Simulation summary

Crystal, Symmetry, System, Functional, Remark, Result
interstitial O in a-InGaZnO₄ at a reduced density of 5.53 g/cm³, -, "at a site where it rests at charge 0 as a peroxide ion, with O bonded to Zn at 1.89 Å, In at 2.10 Å, and O bonded to Ga at 1.88 Å, Zn at 2.13 Å", DD-PBE0, "a learned potential made the glass; not checked against measurements, and a related check on crystals missed; one site in one model", transition level below conduction band (0/-2) 1.54 eV; transition level above valence band (0/-2) 1.98 eV
GeSi3, P-4m2, "Bi on Ge's site, an ordered alloy", DD-RSH-CAM, "spin-orbit coupling matters here, and is left out; a less sure level; may be too deep; this method missed its lab check", transition level below conduction band (+1/0) 0.18 eV
N_O in amorphous In-Ga oxide (In:Ga = 1:5), -, "on a host O site, original nearest neighbours Ga (1.86 Å), Ga (1.89 Å) and In (2.08 Å)", HSE06 (relaxed in HSE06), "a learned potential made the glass; not checked against measurements, and a related check on crystals missed; the RPA puts such levels lower in energy; one site in one model; includes a lasting rearrangement of the glass", transition level below conduction band (+1/-1) 1.63 eV
an O vacancy in amorphous In-Ga-Zn oxide (In:Ga:Zn = 3:1:1), -, 168-atom sample no. 7, DD-PBE0, a learned potential made the glass; not checked against measurements, "transition level below conduction band (+2/0, between each charge's most stable site) -0.19 eV"
substitutional H on an O site in amorphous indium tantalum oxide (In/Ta = 5/1), -, averaged over sites, DD-PBE0, "a learned potential made the glass; not checked against measurements; single trapped electrons weren't searched, and may be lower in hybrids; at some sites another trap is over 1 eV lower", "transition level below conduction band (+1/-1) -0.38 eV; transition level below conduction band (+1/-1, after any downhill hop at each charge) -0.51 eV"
a-In-Zn-O (In:Zn = 1:5) containing an O_i defect, -, "site that relaxes to a peroxide ion in charge state 0, with one O bonded to two In at 2.16 and 2.21 Å and the second O to two Zn at 1.97 and 2.00 Å", HSE, "a learned potential made the glass; not checked against measurements, and a related check on crystals missed; a single hole may be bound too weakly; one site in one model; includes a lasting rearrangement of the glass; a lower form of another sort isn't counted", transition level below conduction band (0/-1) 0.62 eV; transition level above valence band (0/-1) 1.36 eV
F on O's site in amorphous Ga-Zn oxide (Ga:Zn = 2:1), -, "at an O site originally bonded to Ga at 1.82 Å, Ga at 1.95 Å, Zn at 1.98 Å", DD-PBE0, a learned potential made the glass; not checked against measurements; one site in one model; includes a lasting rearrangement of the glass, transition level below conduction band (+1/-1) 0.39 eV
interstitial O₂ in amorphous In-Ga-O (In:Ga = 3:1), -, "void-adjacent site where it sits as triplet O₂ in charge state 0, neither O bonded to a metal", HSE, "a learned potential made the glass; not checked against measurements, and a related check on crystals missed; one site in one model", transition level below conduction band (0/-2) 0.30 eV; transition level below conduction band (0/-1) 0.41 eV; transition level below conduction band (-1/-2) 0.18 eV
N on O's site in amorphous Ga-Zn oxide (Ga:Zn = 5:1), -, "at an O site originally bonded to Ga at 1.81 Å, Ga at 1.92 Å, Zn at 2.02 Å", HISS, "a learned potential made the glass; not checked against measurements, and a related check on crystals missed; a single hole may be bound too weakly; one site in one model", transition level below conduction band (+1/0) 2.13 eV; transition level below conduction band (0/-1) 1.98 eV; transition level above valence band (+1/0) 2.30 eV; transition level above valence band (0/-1) 2.45 eV
a-In-Ga-O (In:Ga = 1:1) containing an O_i defect, -, "where at net charge 0 the defect is a peroxide dumbbell, its two O ends bound to In at 2.26/2.31/2.41 Å and 2.16/2.30 Å respectively", DD-PBE0, "a learned potential made the glass; not checked against measurements, and a related check on crystals missed; one site in one model", transition level below conduction band (0/-2) 1.49 eV; transition level above valence band (0/-2) 2.01 eV